Computed values

[r2SCAN meta-GGA] orthorhombic Cu3VTe2S2 [Cmm2], at T = 600 K: frequency below which heat is carried (50%) = 38 cm-1, frequency below which heat is carried (90%) = 64 cm-1
[HSE06 + SOC] Cu2CdSiSe4 [I-42m], electrons: Seebeck coefficient at 300 K (doping 1e+18 per cm³) = -243 μV/K, Seebeck coefficient at 300 K (doping 1e+19 per cm³) = -88 μV/K, Seebeck coefficient at 300 K (doping 1e+20 per cm³) = -24 μV/K
[r2SCAN + SOC] monoclinic gallaborane [C2/c], electrons in the conduction band: Seebeck coefficient at 900 K (doping 1e+18 per cm³) = -697 μV/K, Seebeck coefficient at 900 K (doping 1e+19 per cm³) = -499 μV/K, Seebeck coefficient at 900 K (doping 1e+20 per cm³) = -305 μV/K, Seebeck coefficient at 900 K (doping 1e+21 per cm³) = -126 μV/K
[r2SCAN+U+rVV10] tetragonal TiGeO3 [I4/m]: energy above hull = 195 meV/atom, density = 4.09 g/cm³